BeWO4N2 (#186) by HSE06 -> calculated bandgap energy 6.34 eV
ordered GaSb0.5P0.5 (#122) by evGW0 -> calculated bandgap energy 1.79 eV
B4As3P(010) (#31) by r2SCAN+rVV10 -> surface energy σ 1.49 J/m2
Y2BiSb(10-14) (#166) by r2SCAN -> surface energy σ 0.57 J/m2
LaCu3 (#51) by r2SCAN+rVV10 -> calculated bandgap energy 0.00 eV
Na2CdSnSe4 (#82) by HSE06 -> calculated minimum direct band gap 2.26 eV
LiCuCdGeSe2S2 (#31) by r2SCAN+rVV10 -> mean atomic volume 22.0 Å³ per atom
Rb9Sc8O16 (#187) by r2SCAN+rVV10 -> density 4.55 g/cm^3, formation energy ΔE_cp relative to the most competing phases 38 meV/atom, cohesive energy E_c 5.51 eV/atom, DOS at E_F 0.07 per eV per atom
Ni2Al2Si(0001) (#164) by RPBE -> RPBE-calculated hydrogen adsorption energy ΔE_H* -0.42 eV, DFT-RPBE CO adsorption energy -0.76 eV, relative adsorption energy E_ad(H) − E_ad(CO) at the RPBE level 0.34 eV
Ta2O5 (#10) by r2SCAN -> net spin moment 0.00 μB/atom
BaScO2F (#123) by HSE06 -> calculated minimum direct band gap 5.25 eV
Sr3Cu2In3 (#12) by r2SCAN -> calculated bandgap energy 0.00 eV
La2SiO4Te (Pbcm), (010) surface by r2SCAN+rVV10 -> ionization potential (semilocal DFT) 5.15 eV, electron affinity (semilocal DFT) 2.70 eV
SrCa3Hf4O12 (R3c) by HSE06 -> calculated bandgap energy 6.23 eV
Si19C20 (P31m), neutral Si vacancy by r2SCAN -> change in net spin moment caused by a single vacancy 0.00 Bohr magnetons
Ba3O2(O2) (#129), (001) face by r2SCAN -> adsorption energy (E_ads) of H2O -0.51 eV
YNi2Zn3(30-31) (#191) by RPBE (remark: on (30−31), next to Ni and Y) -> dissociative adsorption barrier of gas-phase N2 (RPBE) 0.73 eV, RPBE energy barrier for N2 dissociation from the molecularly adsorbed state 1.25 eV, N2 dissociation TS energy (RPBE) 0.73 eV
BeAl2C2 (#1) by PBEsol -> shear elastic modulus 137 GPa, Young modulus 324 GPa
CaNi35Zn44(001) (#2) by r2SCAN -> O adsorption energy (r2SCAN) -0.84 eV, C adsorption energy (r2SCAN) 1.98 eV, r2SCAN adsorption energy of C relative to that of O 2.83 eV
Fe2C(011) (#58), slab: large by learned potential, on a structure that it relaxed and DFT didn't -> E_ads(H) from an ML potential on its own relaxed geometry without DFT relaxation -0.06 eV
Zr7Sn15TaMoO48 (#1) by r2SCAN -> bulk modulus B_0 200 GPa
AgI (P-3m1), (0001) surface by r2SCAN+rVV10 -> surface energy σ 0.12 J/m2
Rh (#38) by PBEsol -> net spin moment 0.00 μB/atom
GaGe3 (I-42d), face: (0 0 1) by r2SCAN+rVV10, with faces that a learned potential relaxed and DFT didn't -> nanoparticle formation energy ΔE_f at a size of 5 nm, using slab models relaxed only with a machine-learned interatomic potential 0.220 eV/atom